When silver indium gallium oxide (Ag2InGaO4) in #164 is calculated with DFT-HSE06, the formation energy per atom is -1.1 eV atom⁻¹. We ran N12 on the Y-Al-Ga compound YAl2Ga2 in #139 and found that its formation energy per atom is -0.3 eV atom⁻¹. We ran PET-MAD-S 1.6 (machine-learned potential) on barium palladium copper silicide (BaPdCuSi) in #160 and found that its formation energy per atom is -0.5 eV atom⁻¹. When LaAg3Ga in Cm is calculated with rev-vdW-DF2 (remark: doubtful: it includes the strain energy of another functional's geometry), the formation energy per atom is -0.3 eV atom⁻¹. We ran PET-OMat-S (machine-learned potential) on the Ba-Zn-Al compound Ba4ZnAl in #123 and found that its formation energy per atom is -0.1 eV atom⁻¹. When Ru3GeSi2 in #123 is calculated with LAK (remark: doubtful: it includes the strain energy of another functional's geometry), the formation energy per atom is -0.4 eV atom⁻¹. When CuIn3P2Se2 in #115 is calculated with DFT (LDA), the formation energy per atom is -0.3 eV atom⁻¹. When Ti2Ni2Cu2InAl in P-4m2 is calculated with BEEF-vdW, the formation energy per atom is -0.3 eV atom⁻¹. We ran DFT-r2SCAN on NaBrF2 in P63/mmc and found that its formation energy per atom is -1.8 eV atom⁻¹. When Sc4C2SbTe in #187 is calculated with DFT-r2SCAN, the formation energy per atom is -1.0 eV atom⁻¹. We ran vdW-DF-cx on copper mercury indium telluride (CuHgInTe3) in #8 and found that its formation energy per atom is -0.1 eV atom⁻¹. When the Ta-V-W compound TaVW2 in #44 is calculated with MS2, the formation energy per atom is -0.1 eV atom⁻¹. We ran DFT-HSE06 on silver gallium silicide (AgGaSi5) in #123 and found that its formation energy per atom is 0.6 eV atom⁻¹. We ran DFT-r2SCAN on iridium platinum silicide (Ir3PtSi4) in #123 and found that its formation energy per atom is -0.2 eV atom⁻¹. When CaIrCuSi2 in I-4m2 is calculated with DFT-HSE06, the formation energy per atom is -0.6 eV atom⁻¹. When ScZr2 in I4/mmm is calculated with DFT (LDA) (remark: doubtful: it includes the strain energy of another functional's geometry), the formation energy per atom is 0.1 eV atom⁻¹. When TiNb2B6 in R-3m is calculated with SCAN+rVV10, the formation energy per atom is -0.9 eV atom⁻¹. We ran DFT-PBEsol on hafnium niobium carbide (HfNbC2) in #123 and found that its formation energy per atom is -0.8 eV atom⁻¹. We ran GAM on tantalum titanium carbide (TaTi3C2) in #164 and found that its formation energy per atom is -0.2 eV atom⁻¹. When NiSbTe in Pmn21 is calculated with AM05, the formation energy per atom is -0.3 eV atom⁻¹. We ran DFT-HSE06 on Li3Ta2NbO9 in Cmmm and found that its formation energy per atom is -2.6 eV atom⁻¹. We ran PET-OMat-S (machine-learned potential) on hafnium chromium nitride (Hf2CrN) in #166 and found that its formation energy per atom is -0.7 eV atom⁻¹. We ran SCAN on TlSe-type InGaTe2 (remark: doubtful: it includes the strain energy of another functional's geometry) and found that its formation energy per atom is -0.3 eV atom⁻¹. We ran r²SCAN-L on cesium rubidium iridium selenide (CsRb2Ir3Se6) in #8 (remark: doubtful: it includes the strain energy of another functional's geometry) and found that its formation energy per atom is -0.7 eV atom⁻¹.